According to HSE06 on r²SCAN geometries, a Zn atom (bonded to 4 O at 1.92 to 2.01 Å) in amorphous InGaZnO4 of low density (4.75 g/cm³) (defect-free, quenched sample 8) (remark: such values missed their lab check; a learned potential made the glass) has a quadrupole coupling C_Q of ⁶⁷Zn of 33.1 MHz.